First-principles data

* non-crystalline In–Ga–Zn oxide with [In]:[Ga]:[Zn] = 1:2:1, Zn atom (bonded to 5 O at 1.99 to 2.14 Å), melt-quench model no. 5, without defects: LAK on r²SCAN geometries (remark: such values missed their lab check; a learned potential made the glass) C_Q (e²qQ/h) of ⁶⁷Zn 19.2 MHz
* initially clean Rh(100) after adsorption of 13.9 Br atoms per nm², 1.15 nm^2 surface supercell: r²SCAN+rVV10 (remark: a rebuilt layer, which a real surface needn't reach; from a provisional projection; its electronic state is in doubt) Br-Rh ICOHP (avg.), added Br attached to 2 Rh -2.24 eV, mean Br-Rh bond order (ICOBI) for added Br bonded to 2 Rh 0.45